Simulation summary

Q: What does r2SCAN give for Br on the Si site in C40 WSi2 (substituted fraction x = 1/18)?
A: The substitution energy is 5.77 eV.